First-principles data

| Compound | Space group | Functional | Magnetic moment [μB/atom] |
|---|---|---|---|
| Cd2AsP | Pca21 | DFT-HSE06 | 0.00 |
| LiMg2Al3Te7 | C2 | DFT-r2SCAN | 0.00 |
| spinel MgCo2O4 | - | r2SCAN+U+rVV10 | 0.00 |
| Hf31C16N16 | R3m | DFT-r2SCAN | 0.00 |